First-principles data

Compound & Symmetry & Theory & L* (CIELAB colour) & CIE a* & b* & C* value in CIELAB color space \\
\hline
tetragonal SrRhAlSi$_{2}$ & I$\bar{4}$m2, No. 119 & r2SCAN & 74 & 2 & -1 & 3 \\
cubic MgAg$_{7}$ & Fm$\bar{3}$m, No. 225 & r2SCAN & 97 & -2 & 7 & 8 \\
monoclinic Sc$_{6}$Si$_{2}$SbSe$_{3}$ & C2/m, No. 12 & r2SCAN & 69 & 4 & 1 & 4 \\
Ti4IrAg & P4/mmm & r2SCAN & 81 & -3 & 0.00 & 3 \\
trigonal Ca$_{3}$Pt$_{2}$Zn$_{2}$As$_{4}$ & P$\bar{3}$m1, No. 164 & r2SCAN & 62 & 8 & -5 & 9 \\
cubic Dy$_{3}$SnC & Pm$\bar{3}$m, No. 221 & r2SCAN & 74 & 1 & 9 & 9 \\
rhombohedral Y$_{3}$Pd$_{2}$Al$_{7}$ & R$\bar{3}$m, No. 166 & r2SCAN & 76 & -1 & -2 & 2 \\
orthorhombic Ca$_{3}$Tl$_{2}$Pb & Cmmm, No. 65 & r2SCAN & 85 & 3 & 18 & 18 \\
orthorhombic Ta$_{4}$Ir$_{5}$Ga & Pmmm, No. 47 & r2SCAN & 76 & -1 & -3 & 3 \\
cubic Ag$_{3}$Te & Pm$\bar{3}$m, No. 221 & r2SCAN & 80 & -7 & -4 & 8 \\
Te2Se & P63/mmc & r2SCAN+rVV10 & 92 & 0.00 & 2 & 2 \\
monoclinic SnSbP & Cm, No. 8 & r2SCAN+rVV10 & 83 & 0.00 & 1 & 1 \\